Simulation summary

Calculations on the (001) surface of Ba3O in Cmme (ending in Ba over 2 Ba) with r²SCAN+rVV10 yield an outer atoms move out from slab middle (Ba) of -0.30 Å.

Calculations on La2Mo2O9 in P1 with r²SCAN yield an energy above hull of 18 meV/atom, a cohesive energy of 6.31 eV/atom and a density of 5.49 g/cm³.

Calculations on Al replacing Si paired with Mg replacing Si in alpha-quartz SiO2 in P3_221, No. 154 with r²SCAN yield a binding energy (positive if they attract) (Al_Si(-1) + Mg_Si(-1) → Al_Si–Mg_Si(-2)) of -0.61 eV.

With DD-RSH-CAM, we obtain for Si replacing As in Ba3As14 in P2_1/c, No. 14 (Wyckoff position 4e at (0.34, 0.72, 0.72)) a transition level above valence band (+1/-1) of 0.63 eV and a transition level below conduction band (+1/-1) of 1.19 eV.